First-principles data

Task: estimate the r2SCAN result for a self-supporting film (orientation (110), thickness 1.91 nm) of cubic OsAl (space group Pm-3m) (9-layer slab) (remark: not checked against measurements).
Answer: excess energy over the bulk crystal (0 K) 0.234 eV/atom and excess energy per nominal surface area (0 K) 2.65 J/m²

Task: estimate the PBEsol result for Hf0.25Zr0.75O2:Ti (Pca2₁, Ti on 3.12% of cation sites) (cell relaxed to zero stress, single Zr24Hf7TiO64 SQS, all units switched together via the tetragonal structure) (remark: the same calculation in r2SCAN+rVV10 missed its lab check; real films switch at far lower fields).
Answer: intrinsic coercive field from the path's steepest slope (forward) 11.6 MV/cm and intrinsic coercive field from the path's steepest slope (backward) 11.2 MV/cm

Q: What does HSE06 give for the Ca(Al)–Hf(Al) pair in wurtzite aluminum nitride (charge +1, spin 1/2, about C1 symmetry, nucleus: Hf with 4 N at 1.98 to 2.05 Å, part of the defect, 4.74 Å from the atom with the most spin)?
A: The net spin on the atom (in its Voronoi cell) is 0.000 electrons.

Task: estimate the r²SCAN with a full core hole result for an O atom (of a hydroxyl; neighbours Zn at 2.03 Å (which has 4 O), Ga at 2.09 Å (5 O), Zn at 2.09 Å (4 O); H at 0.973 Å; 0.97 Å from the defect) at interstitial H (charge +1; as a hydroxyl; nearest metals Ga at 2.3 Å, Zn at 2.5 Å, Zn at 2.5 Å, Ga at 2.9 Å and Ga at 3.1 Å) in amorphous Ga-Zn-O with Ga:Zn = 2:1 (remark: such values missed their lab check; a learned potential made the glass).
Answer: shift of the onset of the O K-edge absorption (relative to the same atom without the defect) 1.66 eV and shift of the centroid of the O K-edge absorption (relative to the same atom without the defect) 0.64 eV

Task: estimate the r²SCAN-D4//ωB97X-D3(BJ) result for the gas-phase oxygen transfer IrH(PF3)3 + N2O → IrH(O)(PF3)3 + N2 (remark: the same calculation in ωB97M-V missed its lab check on transition metals' reaction enthalpies; a species has a lower, rearranged form; strong spin-orbit coupling is left out; a species is a high-lying triplet, not what would really form).
Answer: reaction enthalpy at 298 K -20.9 kJ/mol

Task: estimate the r²SCAN with HSE06 band edges + a polaron self-interaction correction result for a Li(La) center in rhombohedral lanthanum aluminate (remark: r2SCAN misplaces the host's 4f levels; the host's gap may be too narrow; the carriers probably lie mostly on the host's atoms).
Answer: transition level above valence band (-1/-2) 0.98 eV and transition level below conduction band (-1/-2) 4.34 eV

Task: estimate the r²SCAN on HSE06 geometries result for vanadium (V, which isn't a vacancy) on Hf's site in HfSiO4 (space group I41/amd) (charge 0, spin 1/2, about D2d symmetry, nucleus: O with 1 Si at 1.62 Å and 2 Hf at 2.12 to 2.26 Å, 4.04 Å from the atom with the most spin, mean of 8 alike) (remark: in a test radical the isotropic part was over 25% off the all-electron value).
Answer: isotropic ¹⁷O hyperfine coupling a -0.34 MHz and axial ¹⁷O hyperfine coupling b (A∥ = a + 2b) -0.25 MHz

Q: What does r²SCAN on r²SCAN+rVV10 geometries give for reacted atomic O (turned into H2NO (with NH2 from the slab, on Hf)) on aminated (001)-oriented monoclinic HfO2 with surface densities of 3.8 nm⁻² for bridging NH2 and 3.8 nm⁻² for bridging OH (surface coverage 0.95 nm⁻²) (remark: the surface is metastable, as it has a lower form; other products may be lower)?
A: The shift of the vacuum level by the adsorbate (relative to the adsorbate-free surface) is 0.13 eV.